First-principles data

| compound | symmetry | system | method | remark | result |
|---|---|---|---|---|---|
| ordered In₀.₂₅Ga₀.₇₅S | #156 | substitutional cadmium on the indium site, sublattice concentration 1/4 | HSE03 | - | calculated widest gap near the Fermi level 1.576 eV; calculated gap between filled and empty levels 0.000 eV |
| Cd (cadmium) | #139 | - | r²SCAN | - | density of states within about 0.2 eV of the Fermi level 0.297 states/eV per atom; mean Fermi velocity 14.63 10⁵ m/s |
| LaRu₂Al₂B | #123 | neutral vacant boron site, supercell of 24 atoms | optB88-vdW | - | density of states within about 0.4 eV of the Fermi level 0.535 states/eV per atom |
| Sr₂ZrTiO₆ | #25 | - | GGA-PBE | - | formation energy -3.21 eV per atom |
| WGeSi(100) | #107 | slab thickness = 6.5 Å | GGA-PBEsol | - | density of states within about 0.2 eV of the Fermi level 0.737 states/eV per atom |
| Al₂GeSiO₇ | #8 | substitutional fluorine on the oxygen site (site 5 of 5), doped with 14.3% fluorine | r²SCAN | doubtful: differences from other cells or methods may come from unequal k-meshes, smearings or other settings | largest spin moment on one atom 0.118 μB |
| ordered Sb₂Se₀.₅Te₂.₅ | #10 | - | r2SCAN+D3(BJ) | - | lattice constant a 7.329 Å; lattice constant b 4.236 Å; lattice constant c 10.60 Å |
| ordered NbAs₀.₅P₀.₅(010) | #7 | slab thickness = 4.8 Å | PBE0 | - | work function 4.71 eV |
| HfSnS₂Se₂ | #6 | 2D sheet, 1-layer-thick film | PBE+D3(BJ) | - | cleavage energy 0.35 J/m² |
| HfC (hafnium carbide) | #194 | (0001) surface, slab thickness = 11.6 Å | r²SCAN | - | electron affinity 3.52 eV |
| ordered InP₀.₄As₀.₆(112̄0) | #160 | slab thickness = 8.6 Å | rev-vdW-DF2 | - | electron affinity 4.29 eV |
| GaNbO₄ (gallium niobate) | #119 | (100) surface, slab thickness = 5.7 Å | BLYP | - | electron affinity 4.36 eV |